DFT results

According to r2SCAN+rVV10 with HSE06 band edges, a manganese-for-zinc substitution in ZnTe (remark: this method missed its lab check) has a stable dopant charge state q (the only one) of 0.00 e.
At the r2SCAN+rVV10 with HSE06 band edges level, platinum at an interstitial site in Bi3SbTe6 [#166] (chemically ordered alloy) (remark: a lower state may be missing; a further charge may be stable; this method missed its lab check) shows a stable dopant charge state q (the only one) of 0.00 e.
At the DD-RSH-CAM level, Ga on In's site in InAl3P4 [P-43m] (an ordered alloy) shows a stable dopant charge state q (the only one) of 0.00 e.
At the r2SCAN+rVV10 with HSE06 band edges level, interstitial Ar in trigonal Te [P3121] (remark: a lower state may be missing; this method missed its lab check) shows a stable dopant charge state q (the only one) of 0.00 e.